LAK on r2SCAN geometries gives an In atom (neighbours O at 2.09, 2.16, 2.21, 2.24 and 2.25 Å; H at 1.97 Å; nearest metal In at 3.19 Å; 1.97 Å from the defect) at an O vacancy with one H 3.7 Å away (charge 0; as H on metal; the missing O was bonded to 2 In and 1 Ga; the metals nearest to the vacant site are In at 2.0 Å, Zn at 2.2 Å, Zn at 2.6 Å, Zn at 2.7 Å and Ga at 2.9 Å) in amorphous phase of InGaZnO4 (270 K/ps quench) (remark: a learned potential made the glass; it may ionize in a larger cell) an integrated s spin density within the atom's PAW sphere of 0.001 electrons, an on-site p spin magnetisation within the PAW radius of 0.003 electrons and a d contribution to the atomic spin moment inside the PAW sphere of 0.002 electrons. r2SCAN meta-GGA gives an O atom (neighbours Ga at 1.83 Å (which has 4 O), Ga at 1.97 Å (4 O), Zn at 2.01 Å (4 O); H at 2.08 Å; 2.08 Å from the defect) at interstitial H (charge 0; as unbonded H; nearest metals Zn at 2.4 Å, Ga at 2.6 Å, Ga at 2.7 Å, Ga at 2.7 Å and Ga at 2.8 Å) in non-crystalline Ga-Zn oxide of metal composition Ga:Zn = 5:1 (remark: a learned potential made the glass; this form is never the stable one in HSE06) an integrated s spin density within the atom's PAW sphere of 0.008 electrons and an on-site p spin magnetisation within the PAW radius of 0.103 electrons. r2SCAN meta-GGA gives an In atom (neighbours O at 2.13, 2.13, 2.15, 2.19 and 2.20 Å; nearest metal Zn at 2.96 Å; 5.37 Å from the defect) at an O vacancy with one H 2.0 Å away (charge 0; as H on metal; the missing O was bonded to 4 Zn; the metals nearest to the vacant site are Zn at 1.9 Å, Zn at 1.9 Å, Zn at 2.3 Å, Zn at 2.4 Å and Zn at 3.4 Å) in non-crystalline In-Zn oxide of metal composition In:Zn = 1:5 (remark: a learned potential made the glass; it may ionize in a larger cell; this form is never the stable one in HSE06) an integrated s spin density within the atom's PAW sphere of 0.002 electrons, an on-site p spin magnetisation within the PAW radius of 0.001 electrons and a d contribution to the atomic spin moment inside the PAW sphere of 0.000 electrons. HSE06 on r2SCAN geometries predicts that an O atom (neighbours Zn at 1.98 Å (which has 4 O), Ga at 2.04 Å (5 O), In at 2.12 Å (5 O), In at 2.25 Å (6 O); 5.03 Å from the defect) at an O vacancy holding one H (charge 0; as H on metal; the missing O was bonded to 1 In and 2 Ga; nearest metals Ga at 1.7 Å, In at 2.2 Å, Ga at 2.4 Å, Ga at 3.4 Å and Ga at 3.8 Å) in amorphous In-Ga-Zn oxide (In:Ga:Zn = 2:3:1) (remark: a learned potential made the glass; this form is never the stable one in HSE06) has an integrated s spin density within the atom's PAW sphere of 0.009 electrons and an on-site p spin magnetisation within the PAW radius of 0.069 electrons.